Simulation summary

formula, symmetry, observed, theory, result
Ag1 As2 Ga3 Se2, P-4m2, -, r2SCAN meta-GGA, calculated minimum direct band gap 0.448 eV
N1 Ta1, Cmcm, "N1 Ta1 (ε, hexagonal, P-62m): band gap 0 eV (a metal, no gap)", r2SCAN+SOC, calculated Eg 0.00 eV